{"formula": "Sc-first Zr3Si5-on-Si stack (plane 1 Al occupancy 1/3, N_dop = 3 × 10²⁰ cm⁻³)", "xc": "r²SCAN", "electron injection barrier [eV]": 0.332, "depth of the Fermi energy within the bands of the slab itself [eV]": 0.00, "log10 of ρc for the p-type contact [Ω cm²]": -8.64}